| Formula | Symmetry | Functional | Result |
|---|---|---|---|
| Cs3Pb2MgF9 | P-3m1 | r2SCAN | mean Bader basin volume (Cs) 33.4 Å³; mean Bader basin volume (Pb) 20.4 Å³; mean Bader basin volume (Mg) 4.6 Å³; mean Bader basin volume (F) 15.8 Å³ |
| cubic NaCaMnH₆ | F4̄3m, no. 216 | r2SCAN | magnetic moment 0.00 μB/atom |
| Cs3PbBi2 | Ibam | r²SCAN+rVV10 | unscreened plasma energy of free electrons 1.54 eV; least unscreened plasma energy over polarisations 0.58 eV; lowest plasmon 0.58 eV; interband onset 0.68 eV; width of clear window above plasmon 0.10 eV; sunlight absorbed by an opaque piece 67 % |
| monoclinic Ti₄V₂C₃S₃ | C2/c, no. 15 | r2SCAN | mean Bader basin volume (Ti) 8.5 Å³; mean Bader basin volume (V) 8.8 Å³; mean Bader basin volume (C) 12.6 Å³; mean Bader basin volume (S) 18.5 Å³ |